Calculated properties

- conversion of surface-bound Al(CH<sub>3</sub>)<sub>3</sub> and MoO<sub>2</sub>Br<sub>2</sub> into surface-bound Al(CH<sub>3</sub>)<sub>3</sub>Br and MoO<sub>2</sub>Br on Mo(111): harmonic transition-state theory on r2SCAN+rVV10//rev-vdW-DF2 (remark: the same calculation in rev-vdW-DF2 missed its lab check on barriers; close to its periodic image, so may depend on the cell's size; a much lower path may exist; only an estimate, as no saddle converged; further bonds break past the saddle) log10(k<sub>f</sub>/s⁻¹) at 200 °C, per site at unit coverages -15.2, log10(k<sub>f</sub>/s⁻¹) at 300 °C, per site at unit coverages -10.3, log10(k<sub>f</sub>/s⁻¹) at 400 °C, per site at unit coverages -6.9, log₁₀(k_−1/s⁻¹), reverse step, per site with θ = 1 for each reacting adsorbate, T = 300 °C 3.2
- surface step C<sub>2</sub>H<sub>4</sub>(ads) → CH<sub>2</sub>CH(ads) + H(ads) on CsCl-structured RuSi(110) with mixed Ru/Si termination: harmonic transition-state theory on rev-vdW-DF2 (remark: this method missed its lab check on barriers) 200 °C forward rate constant, log10(k/s⁻¹) 4.5, 300 °C forward rate constant, log10(k/s⁻¹) 5.9, 400 °C forward rate constant, log10(k/s⁻¹) 6.9, log₁₀(k_−1/s⁻¹), reverse step, per site with θ = 1 for each reacting adsorbate, T = 300 °C 7.6, log10 of the probability of reaction per surface impingement from the gas at 300 °C -2.5
- reaction of adsorbed WF with adsorbed H to give adsorbed W and adsorbed HF on the (110) surface of tungsten: harmonic transition-state theory on rev-vdW-DF2 (remark: this method missed its lab check on barriers; probably too high; only an estimate, as no saddle converged) log10(k<sub>f</sub>/s⁻¹) at 200 °C, per site at unit coverages -10.7, log10(k<sub>f</sub>/s⁻¹) at 300 °C, per site at unit coverages -6.1, log10(k<sub>f</sub>/s⁻¹) at 400 °C, per site at unit coverages -2.8, log₁₀(k_−1/s⁻¹), reverse step, per site with θ = 1 for each reacting adsorbate, T = 300 °C 12.9
- surface reaction CH<sub>2</sub>NH_ads → CHNH_ads + H_ads on tetragonal MoSi<sub>2</sub>(110) terminated by both Mo and Si atoms: harmonic transition-state theory on r2SCAN+rVV10//rev-vdW-DF2 (remark: the same calculation in rev-vdW-DF2 missed its lab check on barriers) 200 °C forward rate constant, log10(k/s⁻¹) 6.9, 300 °C forward rate constant, log10(k/s⁻¹) 8.0, 400 °C forward rate constant, log10(k/s⁻¹) 8.9, log₁₀(k_−1/s⁻¹), reverse step, per site with θ = 1 for each reacting adsorbate, T = 300 °C 6.6, log10 of the probability of reaction per surface impingement from the gas at 300 °C 0.0